DFT results

crystal	symmetry	theory	remark	excess enthalpy over a mechanical mixture of Cmmm MgPb2SnSe4 and Cmmm MgGe2SnSe4 [meV atom⁻¹]
orthorhombic MgPbGeSnSe4	Imma	DFT (PBEsol)	doubtful: the cell and its end members may not have kept one structure	21.95